Computed values

r2SCAN+rVV10 predicts that molybdenum (110) surface, bare before adsorption, with 28.6 × 10¹⁴ F atoms/cm² adsorbed (0.84 nm² surface cell) (remark: a rebuilt layer, which a real surface needn't reach; from a provisional projection) has a mean ICOHP of the intact back bonds to Mo before the modification (surface Mo bonded to 3 F of the added atoms) of -2.27 eV and a mean ICOHP of the intact back bonds to Mo after the modification (surface Mo bonded to 3 F of the added atoms) of -2.13 eV.